Crystal & Case & Method & Remark & Result \\
\hline
a Si vacancy near the interface of Si3N4 on Si(001) & 5.4 Å into the Si from interface 1, at a site bonded to 4 Si & HSE06 hybrid DFT & one site in one model; this method missed its lab check & unrelaxed charge transition level (-1 → -2, initial-state geometry) with respect to the valence band top of Si 1.45 eV; reorganization energy in the final charge state, q = -1 → -2 0.33 eV; unrelaxed charge transition level (-2 → -1, initial-state geometry) with respect to the valence band top of Si 0.79 eV; reorganization energy in the final charge state, q = -2 → -1 0.33 eV; ΔQ between the relaxed geometries of charge states -1 and -2 3.3 amu^½ Å \\
missing O atom near the interface of a SiO$_{2}$ film on Si(001) & 3.1 Å from interface 2 in a-SiO$_{2}$, coordinated by 2 Si & HSE06 hybrid DFT & one site in one model; one charge is only metastable; the carrier is trapped on other atoms nearby; its rebonding leaves an atom further out short of a bond; the defect moves or rebonds away from this site; this method missed its lab check; includes rebonding & unrelaxed charge transition level (+1 → 0, initial-state geometry) with respect to the valence band top of Si 0.73 eV; reorganization energy in the final charge state, q = +1 → 0 1.97 eV; ΔQ between the relaxed geometries of charge states +1 and 0 9.0 amu^½ Å \\
H_i in the interfacial region of Si$_{2}$N$_{2}$O on Si(001) & 5.6 Å deep in the Si from interface 1, bonds to 2 Si at charge +1 vs. 1 Si at charge -1 & HSE06 hybrid DFT & one site in one model; a metastable level; its depth differs with its charge; this method missed its lab check; includes rebonding & unrelaxed charge transition level (-1 → 0, initial-state geometry) with respect to the valence band top of Si 0.36 eV; reorganization energy in the final charge state, q = -1 → 0 0.31 eV; ΔQ between the relaxed geometries of charge states 0 and -1 5.2 amu^½ Å \\
Si vacancy defect near the (001) Si/Al$_{2}$O$_{3}$ interface & 1.8 Å into the Si from interface 2, the lower (001) face of Si against Al2O3, at a site bonded to 4 Si & HSE06 hybrid DFT & one site in one model; a metastable level; includes a wider rearrangement of the stack; not converged with the cell's size; this method missed its lab check; includes rebonding & unrelaxed charge transition level (+2 → +1, initial-state geometry) with respect to the valence band top of Si 1.53 eV; reorganization energy in the final charge state, q = +2 → +1 1.08 eV; unrelaxed charge transition level (+1 → +2, initial-state geometry) with respect to the valence band top of Si 0.03 eV; reorganization energy in the final charge state, q = +1 → +2 0.43 eV; ΔQ between the relaxed geometries of charge states +2 and +1 14.3 amu^½ Å \\